Calculated properties

| Crystal | Case | Functional | Remark | Distance from C to the nearest host atom [Å] | CN(C) |
|---|---|---|---|---|---|
| an extra C atom in amorphous Ti42C17N41 | mean over cells, at the highest saddle of the easiest endless path | r²SCAN | a learned potential made the glass | 1.59 | 5 |